Computed values

At the LDA level, NbCr2Si (Ama2) shows a density of states within about 0.2 eV of the Fermi energy of 0.669 states/eV per atom.
At the HSE06 level, LaNiPdAs2 (I-4m2) ((110) biaxial strain, ε = +1%) (remark: without LO-TO splitting) shows a maximum zone-center phonon frequency (no LO-TO splitting) of 227 1/cm.
According to PBEsol, HfTi3C4 (Pm-3m) has a Poisson's ratio (Voigt–Reuss–Hill average) of 0.210, a longitudinal wave velocity of the polycrystalline aggregate of 8.323 km/s, an aggregate shear-wave velocity V_S of 5.044 km/s and a θ_D from elastic constants of 756.9 K.
At the r2SCAN level, Hf2ZrIr6Pt3 (C2/m) (-1.5% biaxial strain in the (001) plane) (remark: without LO-TO splitting) shows a maximum zone-center phonon frequency (no LO-TO splitting) of 229 1/cm.
At the HSE06 level, Fe5Sn (Cmmm) shows a V/N of 14.0 A^3/atom.
According to PET-OMat-S (machine-learned potential), SnGe (C2/m) has a min. optical phonon freq. at Γ (imag. as negative) of 39.61 1/cm.
At the HSE06 level, Cd2Si2P3Sb (C2) shows an effective mass of electrons of 0.24 m_e.
According to rVV10, NOClF4 (I4cm) (at p = 3 GPa) has a V/N of 12.9 A^3/atom.
According to vdW-DF2, Cu6SnWSe4S4 (Imm2) has a V/N of 23.9 A^3/atom.
At the r2SCAN level, SrNiRuSiGe (C222_1) shows a ΔE_f of -0.60 eV/atom.
At the optB86b-vdW level, Cs2Mn4Se3S (Amm2) (remark: not the ground state; doubtful: it includes the strain energy of another functional's geometry) shows a ΔE_f of -0.59 eV/atom.
According to PBEsol, Ca3MgO4 (Cmmm) (uniaxial [001] strain of +1.6%) (remark: without LO-TO splitting) has a maximum zone-center phonon frequency (no LO-TO splitting) of 516 1/cm.